{"compound": "C14H13N3O3S", "space_group": "P21", "method": "r²SCAN+rVV10", "distance to the convex hull [meV per atom]": 204, "cohesion energy [eV per atom]": 5.04, "density [g/cm3]": 1.55}